Simulation summary

When the reaction O-H* + GeMe4 → O-GeMe3* + CH4 (first ligand exchange) on α-cristobalite SiO2(101) slab with 4.9 single Si–OH groups per square nanometer of surface (1.63 nm² cell) is calculated with transition-state theory on HSE06-D3(BJ)//r2SCAN+rVV10 (remark: r2SCAN+rVV10 missed its lab check on barriers), the base-10 logarithm of the forward reaction rate (s⁻¹ per vacant site) for the gaseous reactant at 1 Torr and 100 °C is -15.7, the base-10 logarithm of the forward reaction rate (s⁻¹ per vacant site) for the gaseous reactant at 1 Torr and 200 °C is -12.2, the base-10 logarithm of the forward reaction rate (s⁻¹ per vacant site) for the gaseous reactant at 1 Torr and 300 °C is -9.8, the base-10 logarithm of the forward reaction rate (s⁻¹ per vacant site) for the gaseous reactant at 1 Torr and 400 °C is -8.2, the log10 of the rate constant (s⁻¹) for reaction from the adsorbed state at 100 °C is -11.2 and the log10 of the rate constant (s⁻¹) for reaction from the adsorbed state at 200 °C is -6.4.
When the reaction SiH2Cl2(g) → SiHCl2* + H* (dissociative adsorption) at the two atoms of one dimer (bare Si and bare Si) on clean Si(001)-2×1 at an in-plane strain of −3.0% (2.22 nm² cell) is calculated with transition-state theory on rev-vdW-DF2//r2SCAN+rVV10 (remark: r2SCAN+rVV10 missed its lab check on barriers), the log₁₀ of the rate of crossing the barrier from the gas, per free site, in s⁻¹, at p = 1 Torr and T = 400 °C is 1.6, the log₁₀ of the rate of crossing the barrier from the gas, per free site, in s⁻¹, at p = 1 Torr and T = 600 °C is 1.6, the log₁₀ of the rate of crossing the barrier from the gas, per free site, in s⁻¹, at p = 1 Torr and T = 800 °C is 1.6, the log₁₀ of the rate of crossing the barrier from the gas, per free site, in s⁻¹, at p = 1 Torr and T = 1000 °C is 1.6, the log10 of the rate constant in s⁻¹ from the adsorbed state at 400 °C is 9.3 and the log10 of the rate constant in s⁻¹ from the adsorbed state at 600 °C is 9.9.
We ran transition-state theory on RPBE//r2SCAN+rVV10 on the reaction SiH4(g) + H* → SiH3* + H2(g) (exchange with a surface group; the molecule's Si atom gives one of its own H atoms to the leaving group, and takes the surface's) at a surface Si atom on H-covered Si(001)-2×1, with one Ge atom just under the site (2.36 nm² cell) (remark: not checked against measurements; a lower path may exist) and found that its log₁₀ of the rate of crossing the barrier from the gas, per free site, in s⁻¹, at p = 1 Torr and T = 400 °C is -12.4, its log₁₀ of the rate of crossing the barrier from the gas, per free site, in s⁻¹, at p = 1 Torr and T = 600 °C is -8.2, its log₁₀ of the rate of crossing the barrier from the gas, per free site, in s⁻¹, at p = 1 Torr and T = 800 °C is -5.5 and its log₁₀ of the rate of crossing the barrier from the gas, per free site, in s⁻¹, at p = 1 Torr and T = 1000 °C is -3.6.
We ran transition-state theory on HSE06-D3(BJ)//r2SCAN+rVV10 on the reaction Si2H6(g) → Si2H5* + H* (dissociative adsorption) at the two atoms of one dimer (bare Ge and bare Ge) on otherwise Cl-passivated Ge(001)-2×1 surface (2.56 nm² cell) (remark: r2SCAN+rVV10 missed its lab check on barriers) and found that its log₁₀ of the rate of crossing the barrier from the gas, per free site, in s⁻¹, at p = 1 Torr and T = 300 °C is 3.7, its log₁₀ of the rate of crossing the barrier from the gas, per free site, in s⁻¹, at p = 1 Torr and T = 400 °C is 3.4, its log₁₀ of the rate of crossing the barrier from the gas, per free site, in s⁻¹, at p = 1 Torr and T = 500 °C is 3.2, its log10 of the rate constant in s⁻¹ from the adsorbed state at 300 °C is 6.1, its log10 of the rate constant in s⁻¹ from the adsorbed state at 400 °C is 7.1 and its log10 of the rate constant in s⁻¹ from the adsorbed state at 500 °C is 7.8.
We ran transition-state theory on rev-vdW-DF2//r2SCAN+rVV10 on the reaction SiH4(g) → SiH3* + H* (dissociative adsorption; SiH3 goes to the N atom and H to the Ga atom) at two bonded surface atoms (bare Ga and bare N) on clean (11-20)-oriented GaN surface (1.14 nm² cell) (remark: r2SCAN+rVV10 missed its lab check on barriers) and found that its log₁₀ of the rate of crossing the barrier from the gas, per free site, in s⁻¹, at p = 1 Torr and T = 700 °C is 2.2, its log₁₀ of the rate of crossing the barrier from the gas, per free site, in s⁻¹, at p = 1 Torr and T = 900 °C is 2.3, its log₁₀ of the rate of crossing the barrier from the gas, per free site, in s⁻¹, at p = 1 Torr and T = 1100 °C is 2.3, its log10 of the rate constant in s⁻¹ from the adsorbed state at 700 °C is 10.6, its log10 of the rate constant in s⁻¹ from the adsorbed state at 900 °C is 11.0 and its log10 of the rate constant in s⁻¹ from the adsorbed state at 1100 °C is 11.3.
When the ligand transfer F* + Al(CH3)3 → CH3* + AlF(CH3)2, which hands CH3 to a top Si atom (originally bonded to 3 N and 1 F) on β-Si3N4(0001) facet functionalized with F at 6.0/nm² and NH at 6.0/nm² (1.50 nm² cell) is calculated with transition-state theory on ωB97M-V//r2SCAN+rVV10 with a CCSD(T) cluster correction (remark: r2SCAN+rVV10 missed its lab check on barriers; a higher saddle may lie on the way), the log10 of the rate per vacant site in s⁻¹ for barrier crossing from the gas phase, 1 Torr and 150 °C is -12.4, the log10 of the rate per vacant site in s⁻¹ for barrier crossing from the gas phase, 1 Torr and 250 °C is -10.3, the log10 of the rate per vacant site in s⁻¹ for barrier crossing from the gas phase, 1 Torr and 350 °C is -8.9, the log10 of the rate constant (s⁻¹) from the adsorbed state at 150 °C is -7.6, the log10 of the rate constant (s⁻¹) from the adsorbed state at 250 °C is -4.0 and the log10 of the rate constant (s⁻¹) from the adsorbed state at 350 °C is -1.6.
When the etch step CF4(g) → CF3 (on 1 O) + F (on 1 Ti) (CF4 breaking its C-F bond) on bare anatase TiO2(101) (1.16 nm² cell) is calculated with transition-state theory on ωB97M-V//r2SCAN+rVV10 (remark: not checked against measurements), the log10 of the rate per vacant site in s⁻¹ for barrier crossing from the gas phase, 1 Torr and 25 °C is -37.9, the log10 of the rate per vacant site in s⁻¹ for barrier crossing from the gas phase, 1 Torr and 250 °C is -20.6, the log10 of the rate per vacant site in s⁻¹ for barrier crossing from the gas phase, 1 Torr and 600 °C is -11.2, the log10 of the rate constant (s⁻¹) from the adsorbed state at 25 °C is -32.0, the log10 of the rate constant (s⁻¹) from the adsorbed state at 250 °C is -13.0 and the log10 of the rate constant (s⁻¹) from the adsorbed state at 600 °C is -2.8.
When the reaction O-AlMe2* + H2O → O-AlMe(OH)* + CH4 (co-reactant's ligand exchange; following O-H* + AlMe3 → O-AlMe2* + CH4; the grafted Al is bonded to one O and one OH of the surface) on amorphous InGaZnO4 with 6.9 OH/nm² (1.16 nm² cell) is calculated with transition-state theory on RPBE//r2SCAN+rVV10 (remark: r2SCAN+rVV10 missed its lab check on barriers; one patch of a glass that a learned potential made; other bonds change too; the barrier may be largely the molecule's release from another site), the log₁₀ of the rate of crossing the barrier from the gas, per free site, in s⁻¹, at p = 1 Torr and T = 100 °C is -10.2, the log₁₀ of the rate of crossing the barrier from the gas, per free site, in s⁻¹, at p = 1 Torr and T = 200 °C is -7.8, the log₁₀ of the rate of crossing the barrier from the gas, per free site, in s⁻¹, at p = 1 Torr and T = 300 °C is -6.3, the log₁₀ of the rate of crossing the barrier from the gas, per free site, in s⁻¹, at p = 1 Torr and T = 400 °C is -5.1, the log10 of the rate constant in s⁻¹ from the adsorbed state at 100 °C is -1.5 and the log10 of the rate constant in s⁻¹ from the adsorbed state at 200 °C is 1.4.
We ran transition-state theory on r2SCAN+rVV10 on the etch step CF4(g) → CF3 (on 3 Mo) + F (on 3 Mo) (CF4 breaking its C-F bond) on bare Mo(110) (1.12 nm² cell) (remark: not checked against measurements) and found that its log10 of the rate per vacant site in s⁻¹ for barrier crossing from the gas phase, 1 Torr and 25 °C is -13.0, its log10 of the rate per vacant site in s⁻¹ for barrier crossing from the gas phase, 1 Torr and 250 °C is -5.8, its log10 of the rate per vacant site in s⁻¹ for barrier crossing from the gas phase, 1 Torr and 600 °C is -1.8, its log10 of the rate constant (s⁻¹) from the adsorbed state at 25 °C is -6.1 and its log10 of the rate constant (s⁻¹) from the adsorbed state at 250 °C is 2.1.
We ran transition-state theory on ωB97M-V//r2SCAN+rVV10 on the reaction SiH4(g) + Cl* → H* + SiH3Cl(g) (exchange with a surface group; the two bonds swap partners) at a surface Si atom on Si(001)-(2×1):Cl with a single C atom directly beneath the reaction site (2.36 nm² cell) (remark: not checked against measurements) and found that its log₁₀ of the rate of crossing the barrier from the gas, per free site, in s⁻¹, at p = 1 Torr and T = 400 °C is -8.5, its log₁₀ of the rate of crossing the barrier from the gas, per free site, in s⁻¹, at p = 1 Torr and T = 600 °C is -5.9, its log₁₀ of the rate of crossing the barrier from the gas, per free site, in s⁻¹, at p = 1 Torr and T = 800 °C is -4.3 and its log₁₀ of the rate of crossing the barrier from the gas, per free site, in s⁻¹, at p = 1 Torr and T = 1000 °C is -3.1.
We ran transition-state theory on RPBE//r2SCAN+rVV10 on the etch step *AlF + *NH + HCl(g) → *AlF-Cl + *NH-H (HCl splitting its H-Cl bond over AlF and NH) on F/H-terminated AlN(10-10) (one F per surface Al, one H per surface N) (0.93 nm² cell) (remark: not checked against measurements) and found that its base-10 logarithm of the reaction rate in s⁻¹ per unoccupied site, starting from the gaseous reactant at 1 Torr and 25 °C is -40.5, its base-10 logarithm of the reaction rate in s⁻¹ per unoccupied site, starting from the gaseous reactant at 1 Torr and 250 °C is -22.2 and its base-10 logarithm of the reaction rate in s⁻¹ per unoccupied site, starting from the gaseous reactant at 1 Torr and 600 °C is -12.5.